3C-SiC in F-43m, Nb on C's site, charge +3, Nb relaxed off the site, like an interstitial beside a vacancy / DFT-HSE06 / distance from Nb to C (the 3 nearest C among the neighbors of Nb and of its starting site) 2.12 Å / stretching force constant between Nb and C (the 3 nearest C among the neighbors of Nb and of its starting site) 11.3 eV/Å² / distance from Nb to Si (the 3 nearest Si among the neighbors of Nb and of its starting site) 2.32 Å / stretching force constant between Nb and Si (the 3 nearest Si among the neighbors of Nb and of its starting site) 18.4 eV/Å² / distance from Nb to Si (the 4th nearest Si among the neighbors of Nb and of its starting site) 3.12 Å / stretching force constant between Nb and Si (the 4th nearest Si among the neighbors of Nb and of its starting site) 0.1 eV/Å²